| Formula | System | Theory | Remark | Result |
|---|---|---|---|---|
| pristine RuAl (110) facet | surface Al atom (bonded to 6 Ru and 3 Al, and to O of the adsorbate; level with the adsorbate-free surface's top heavy atom; one of 2 alike) beside reacted SiMe3(OMe) (split into C3H9OSi (on Al and Ru) and CH3 (on Al and Ru)), coverage = 1.00/nm2 | PBEsol ΔSCF on r2SCAN+rVV10 geometries | its lab check passed, but had no case like this; its calibration, in a metal, may not carry over; other products may be lower | core-level Al 2p3/2 binding energy (from the Fermi level, calibrated to one measured line) 72.28 eV |
| am-Al<sub>2</sub>O<sub>3</sub> with a surface OH concentration of 7.2 per nm² | surface Al atom (bonded to 5 O, and to O of the adsorbate; 1.9 Å below the adsorbate-free surface's top heavy atom) beside intact adsorbed EtCOOH, coverage = 0.90/nm2 | PBEsol ΔSCF on r2SCAN+rVV10 geometries | one small patch, and a learned potential made the glass; the surface is metastable, as it has a lower form; its calibration, in a metal, may not carry over | core-level Al 2p3/2 binding energy (from the vacuum level of the adsorbate-free surface, calibrated to one measured line) 79.58 eV |
| pristine NiAl (110) facet | surface Al atom (bonded to 6 Ni and 3 Al, and to Cl of the adsorbate; 0.2 Å above the adsorbate-free surface's top heavy atom; one of 4 alike) beside reacted SnCl4 (split into Cl3Sn (on Al and Ni) and Cl (on Al and Ni)), coverage = 1.08/nm2 | r2SCAN ΔSCF on r2SCAN+rVV10 geometries | its lab check passed, but had no case like this; its calibration, in a metal, may not carry over; other products may be lower | core-level Al 2p3/2 binding energy (from the Fermi level, calibrated to one measured line) 72.80 eV |